{"formula": "Li4Se4Ti", "sg": "I-42m", "xc": "r2SCAN meta-GGA", "3d orbital population per Ti atom (occupied states)": 2.8, "band center ε_3d − E_VBM of occupied Ti states [eV]": -1.62, "4p orbital population per Se atom (occupied states)": 5.0, "band center ε_4p − E_VBM of occupied Se states [eV]": -1.40}